{"formula": "V₄SnN₂O", "sg": "#187", "xc": "GGA-PBEsol", "wavenumber of the lowest-lying optical phonon at the Brillouin zone centre (negative if imaginary) [cm⁻¹]": 80.40}
{"formula": "K₂PbSnCl₆", "sg": "#146", "xc": "GGA-PBEsol", "conduction-band effective mass [m_0]": 0.73}
{"formula": "2H-WS₂", "case": "[11-20] axis strained uniaxially by +2.25%", "xc": "vdW-DF-cx", "strain energy per atom [meV atom⁻¹]": 6.149, "tension-positive uniaxial stress [GPa]": 4.868}
{"formula": "ZnGeSe₃", "sg": "#148", "xc": "DFT-LDA", "remark": "doubtful: it relaxed to a cell whose proportions differ from the given one's by over 8%", "bulk modulus [GPa]": 44}
{"formula": "Mg7BeSe8", "sg": "P3m1", "xc": "GGA-PBEsol", "conduction-band effective mass [m_0]": 0.19}
{"formula": "AuGaS₂", "sg": "#84", "xc": "HSE", "calculated VBM–CBM gap [eV]": 3.90}
{"formula": "NaRbBi₂S₄", "sg": "#5", "xc": "GGA-PBEsol", "wavenumber of the lowest-lying optical phonon at the Brillouin zone centre (negative if imaginary) [cm⁻¹]": 44.15, "ε∞ (isotropic average)": 7.143, "isotropically averaged refractive index n(λ → ∞)": 2.673}
{"formula": "Ca₄Po₃Te", "sg": "#221", "xc": "GGA-PBEsol", "polycrystalline longitudinal elastic wave velocity vl [km s⁻¹]": 3.421, "polycrystalline transverse sound velocity [km s⁻¹]": 1.987, "Debye temperature (elastic) [K]": 204.7}
{"formula": "YScSi", "sg": "#139", "xc": "GGA-PBEsol", "c33 [GPa]": 188.7, "c44 [GPa]": 45.13, "Poisson's ratio (Voigt–Reuss–Hill average)": 0.233, "polycrystalline longitudinal elastic wave velocity vl [km s⁻¹]": 5.947, "polycrystalline transverse sound velocity [km s⁻¹]": 3.507, "Debye temperature (elastic) [K]": 412.4}
{"formula": "K₂ZnGeO₄", "sg": "#82", "xc": "vdW-DF-C09", "directionally averaged hole effective mass (harmonic mean) [m_0]": 2.288}
{"formula": "SnO₂", "sg": "#61", "case": "(001) plane strained biaxially by +0.5%", "xc": "CAM-B3LYP", "remark": "doubtful: this method may have relaxed the cell to another structure than the given one", "calculated VBM–CBM gap [eV]": 5.42, "expt.": "unstrained SnO2 (phase not stated): band gap 3.5 eV (before swift heavy ion irradiation)"}
{"formula": "AgCu₃", "sg": "#65", "xc": "DFT-LDA", "cell volume per atom [Å3/atom]": 12.4}
{"formula": "SrCa3Ni4C4", "sg": "I-42m", "xc": "r²SCAN", "ΔHf [eV per atom]": -0.04}
{"formula": "Nb₅Mo₃", "sg": "#123", "xc": "r²SCAN", "ab-plane electron-phonon resistivity at 300 K [μΩ·cm]": 6.659, "c-axis resistivity due to electron-phonon scattering at 300 K [μΩ·cm]": 9.852, "λe-ph": 0.373, "mean free path le of conduction electrons at 300 K [nm]": 10.06}
{"formula": "V₂Mn", "sg": "#139", "xc": "RPA@r²SCAN", "ΔHf [eV per atom]": -0.24}
{"formula": "In₄P₃Sb", "sg": "#25", "case": "at the lattice parameters of In₄As₃Sb", "xc": "GGA-PBEsol", "remark": "without LO-TO splitting", "highest optical phonon frequency at Γ [cm⁻¹]": 286}
{"formula": "InAl₄PAs₄", "sg": "#160", "case": "[0001] axis strained uniaxially by -1.5%", "xc": "GGA-PBEsol", "wavenumber of the lowest-lying optical phonon at the Brillouin zone centre (negative if imaginary) [cm⁻¹]": 38.81}
{"formula": "CaWO4", "sg": "I41/a", "case": "+1% uniaxial strain along [001]", "xc": "r²SCAN", "cell parameter a [Å]": 5.231, "c lattice constant [Å]": 11.45, "ρ [g cm⁻³]": 6.100, "⟨dNN⟩ [Å]": 1.900, "shortest Ca–neighbor distance in the first coordination shell [Å]": 2.454, "longest Ca bond length in the first coordination shell [Å]": 2.463, "expt.": "unstrained CaWO4 (scheelite, I41/a): a = 5.243, c = 11.376 Å (single crystal, single-crystal X-ray diffraction), density 6.1 g/cm³ (single crystal)"}
{"formula": "RbKPdCl₄", "sg": "#47", "xc": "PET-MAD-S 1.6 (machine-learned potential)", "cell volume per atom [Å3/atom]": 30.8}
{"formula": "TiTaCu", "sg": "#129", "case": "P = 6 GPa", "xc": "EAM (force field)", "remark": "without LO-TO splitting", "highest optical phonon frequency at Γ [cm⁻¹]": 270}
{"formula": "WMoIrRh", "sg": "#47", "xc": "HSE", "remark": "doubtful: it includes the strain energy of another functional's geometry", "ΔHf [eV per atom]": -0.29}
{"formula": "AgGa3As2Te2", "sg": "P-4m2", "xc": "LAK", "remark": "doubtful: it includes the strain energy of another functional's geometry", "ΔHf [eV per atom]": -0.38}
{"formula": "MgTiPd₂", "sg": "#225", "xc": "SevenNet-0 (machine-learned potential)", "cell volume per atom [Å3/atom]": 16.1}
{"formula": "BeCu₂I₄", "sg": "#121", "xc": "TM", "cell volume per atom [Å3/atom]": 28.2}